Computed values

the gas-phase dissociation SnMe2F2 → SnMeF2 + CH3 was studied in r2SCAN-D4//ωB97X-D3(BJ) (remark: not checked against measurements), where its bond dissociation energy at 0 K equals 2.64 eV.
Within ωB97M-V/C-PCM//B3LYP-D4, Zr–O bond cleavage in Zr(OH)₂F-OZr(OH)₃ (a cluster model of ZrO₂) by OH⁻ in aqueous solution (hydrolysis in 1 M etchant with 3 extra explicit solvent waters) (remark: this method missed its lab check; the metal has fewer neighbors than in many solids, so may react far more easily than its film; the metal may hold too few waters; ωB97M-V's barriers on metals are below measured ones; forms with a further bridge, which can be much lower, were left out) is found to have a Gibbs energy barrier at 25 °C (largest rise from the reactants or any minimum reached first) of 63.0 kJ/mol and a log10 of the Eyring rate per bond in s⁻¹ (25 °C, 1 mol/L of etchant) of 1.8.
Within HSE06 + Boltzmann transport with a constant mean free path, Hf6NiSb2 (space group P-62m) (r2SCAN structure) (remark: the same calculation in r2SCAN missed its lab check; so anisotropic that a polycrystal's value can lie far from the mean) is found to have an apparent carrier density from the size of the mean Hall coefficient at 295 K of 0.238 ×10²² cm⁻³.
Within a mean-field microkinetic model on RPBE//rev-vdW-DF2 (worse than guessing on published processes), thermally activated (plasma-free) ALD of CoSi₂ on CoSi₂(111) with Si termination, exposures in the order Co₂(CO)₈, SiHCl₃, H₂ (doses: 10 Pa for 2 s then 100 Pa for 10 s then 100 Pa for 10 s, with 5 s purges) (remark: this model missed its lab check; growth from the precursor alone may be false; the model has no sink for the precursor's carbon, so any that stays limits growth; no growth of CoSi2, with solid SiC favoured; that may be false, as this functional puts deposition too far uphill) is found to have a net Co growth per cycle (100 °C) of 0.00 atoms/nm² and a net Si growth per cycle (100 °C) of 0.00 atoms/nm².
β-Ge₂Mo (space group I4/mmm) (after r2SCAN structural relaxation) was studied in r2SCAN + SOC, where its ballistic conductance per area (across the (001) plane) equals 0.136 ×10¹⁵ S/m², its ballistic conductance per area (across the (100) plane) equals 0.111 ×10¹⁵ S/m², its ballistic conductance per area (across the (110) plane) equals 0.113 ×10¹⁵ S/m², its ballistic conductance per area (across the (101) plane) equals 0.129 ×10¹⁵ S/m² and its ballistic conductance per area (across the (111) plane) equals 0.123 ×10¹⁵ S/m².
The etch reaction MgO(s) + 2 HCl(g) + CO(g) → MgCl2(CO)(g) + H2O(g) of MgO(s) (space group Fm-3m) was studied in rev-vdW-DF2//r2SCAN+rVV10 (remark: only r2SCAN+rVV10 has a lab check's verdict), where its overall reaction energy per atom removed equals 0.88 eV.
the reaction dmap* → CH3N(CH3)CH2C(CH3)O* + H* on Cu(111) (dmap: 1-dimethylamino-2-propoxide) was studied in harmonic transition-state theory on optB88-vdW//rev-vdW-DF2 (remark: the same calculation in rev-vdW-DF2 missed its lab check on barriers), where its log10 of the forward rate constant in s⁻¹ (200 °C) equals 2.4, its log10 of the forward rate constant in s⁻¹ (300 °C) equals 4.4, its log10 of the forward rate constant in s⁻¹ (400 °C) equals 5.8 and its log10 of the backward rate constant in s⁻¹ (300 °C, per site at unit coverages) equals 7.9.
Within LAK on r2SCAN geometries, a Zn atom (bonded to 5 O; to 6 O without the defect; 3.11 Å from the defect) at interstitial H (charge -1; as a hydroxyl; nearest metals Zn at 2.5 Å, Ga at 2.9 Å, In at 2.9 Å, Ga at 2.9 Å and In at 3.0 Å) in amorphous In-Ga-Zn oxide (In:Ga:Zn = 3:1:2) (remark: such values missed their lab check; a learned potential made the glass; it may ionize in a larger cell; metals trap two of the electrons, and in HSE06 such forms are almost never as stable as charge +1) is found to have a quadrupole coupling C_Q of ⁶⁷Zn of 13.0 MHz.
Within ωB97M-V//ωB97X-D3(BJ), the gas-phase dissociative electron attachment e⁻ + GeCl2(OiPr) → GeCl(OiPr)⁻ + Cl (remark: not checked against measurements) is found to have a thermochemical threshold energy at 0 K of 1.01 eV.
ion-pair production in the gas phase (e + Ni(CO)(PH₃) → PH₃⁺ + Ni(CO)⁻ + e) was studied in ωB97M-V//ωB97X-D3(BJ) (remark: not checked against measurements), where its thermochemical threshold energy at 0 K equals 10.89 eV.
The reaction O-AlMeCl* + H2O → O-AlCl(OH)* + CH4 (co-reactant's ligand exchange; following O-H* + AlMe2Cl → O-AlMeCl* + CH4; the grafted Al is bonded to one O and one OH of the surface) on SiO₂(101) surface (α-cristobalite) bearing 4.9 OH/nm² as single silanols (in-plane supercell area 1.63 nm²) was studied in transition-state theory on ωB97M-V//r2SCAN+rVV10 (remark: r2SCAN+rVV10 missed its lab check on barriers), where its log10 of the rate of crossing the barrier in s⁻¹ (from the gas at 1 Torr, per free site, 200 °C) equals -1.5, its log10 of the rate of crossing the barrier in s⁻¹ (from the gas at 1 Torr, per free site, 300 °C) equals -1.1, its log10 of the rate of crossing the barrier in s⁻¹ (from the gas at 1 Torr, per free site, 400 °C) equals -0.8, its log10 of the rate constant of crossing the barrier in s⁻¹ (from the adsorbed state, 100 °C) equals -4.5, its log10 of the rate constant of crossing the barrier in s⁻¹ (from the adsorbed state, 200 °C) equals -1.0 and its log10 of the rate constant of crossing the barrier in s⁻¹ (from the adsorbed state, 300 °C) equals 1.2.
Within DFT (LDA), polar o-phase HfO₂ with Zr on 75% of cation sites, the dopants occupying neighbouring cation planes one after another, perpendicular to the Pca2_1 c axis (polar–spacer layer exchange pathway, uniform ferroelectric switching in a Zr₂₄Hf₈O₆₄ supercell at zero stress) (remark: not checked against measurements) is found to have an energy of the reversed state relative to the start, with the dopants left in place of 0.0 meV per formula unit and a spontaneous polarization (half the charge switched along c) of 56.5 μC/cm².
Within RPBE-D3//r2SCAN+rVV10, SiMeCl3 adsorbed on hydroxylated monoclinic HfO2(-111), with 2.3 terminal OH and 2.3 bridging OH per nm² (molecularly adsorbed at 0.76 per nm²) (remark: not checked against measurements; at best metastable, as a reacted form is lower in r2SCAN+rVV10) is found to have an adsorption energy (negative if bound) of -0.89 eV.
the 180° DW on (101̄0) in wurtzite-type Ga₀.₆₈₅Sc₀.₃₁₅N (zigzag-type IDB*, one random solid-solution snapshot, N = 216 sites) was studied in LDA on r2SCAN+rVV10 geometries (remark: not checked against measurements), where its wall energy equals 214 mJ/m² and its mean barrier for the wall to move one step, held flat equals 342 mJ/m².
the 5-cation-layer rutile (P42/mnm) SnO₂(110) slab in vacuum (clean surface) was studied in r2SCAN+rVV10 (remark: not checked against measurements), where its surface stress along the cell's 3.20 Å edge (positive if tensile) equals 2.82 N/m, its surface stress perpendicular to the cell's 3.20 Å edge (positive if tensile) equals -1.33 N/m and its magnitude of the shear surface stress along the cell's 3.20 Å edge equals 0.00 N/m.
hexagonal B₂Ta was studied in DFT-PBEsol, where its lattice constant a equals 3.0865 Å and its lattice constant c equals 3.2809 Å. Experiment gives it a = 3.1, c = 3.3 Å (hexagonal).